First-principles data

- hcp holmium: BLYP (remark: 4f moments left out) spin moment per Ho atom 0.00 μB; vs measured: ordered moment 9.7 μB (for Ho, approximate, conical spin arrangement about c axis, neutron diffraction)